First-principles data

A free-standing 2D crystal of Cl1 Sb1 Se1 [P3m1, #156] (3-layer) was studied in TASK (remark: doubtful), where its ionization potential equals 4.07 eV.

A (100)-oriented surface of Br2 O1 Rb4 [I4/mmm, #139] (5.4 Å thick) was studied in DFT (PBEsol), where its ionization potential equals 2.40 eV.

A (010)-oriented surface of Cd3 Cl2 O2 [P2$_{1}$/c, #14] (10.1 Å thick) was studied in r²SCAN+D4, where its ionization potential equals 6.39 eV.

Within HLE16, a (001)-oriented surface of Pb1 Te2 [Pa$\bar{3}$, #205] (15.3 Å thick) is found to have an ionization potential of 5.51 eV.